r2SCAN gives an O atom (bonded to 2 In and 1 Ga; 3.26 Å from the defect) at interstitial H (charge -1; as a hydroxyl; nearest metals In at 2.6 Å, In at 2.7 Å, In at 2.9 Å, Ga at 3.1 Å and In at 3.3 Å) in InGaZnO₄ (amorphous, low density, 5.53 g/cm³) (remark: such values missed their lab check; a learned potential made the glass; metals trap two of the electrons, and in HSE06 such forms are almost never as stable as charge +1; the sign means little, as η is near 1) a C_Q (e²qQ/h) of ¹⁷O of 4.34 MHz and an asymmetry ηQ of the quadrupole coupling tensor of 0.98.